DFT results

YAgGa3 in I4mm by r2SCAN meta-GGA -> ε1 at 633 nm -2.3, imaginary part of the dielectric function at 633 nm 37
orthorhombic RbSF₅ in Pnma, No. 62 by r2SCAN meta-GGA -> m*_DOS (electrons) 1.5 m0, effective density of states in the conduction band at 300 K 4.7e+19 cm⁻³, energy separation between the two lowest conduction bands 0.39 eV, effective mass of a hole (m*h) 13 m0, valence-band density-of-states effective mass 11 m0, valence band effective density of states Nv at 300 K 9.6e+20 cm⁻³
monoclinic Ag₂ZrSeS₂ in C2/m, No. 12 by r2SCAN meta-GGA -> average partial charge on silver by Bader partitioning 0.37 e, average partial charge on zirconium by Bader partitioning 2.09 e, average partial charge on selenium by Bader partitioning -0.95 e, average partial charge on sulfur by Bader partitioning -0.94 e
orthorhombic Ta₃W₂Mo₃ in Immm, No. 71 by r2SCAN meta-GGA -> formation energy from the elements -0.18 eV atom⁻¹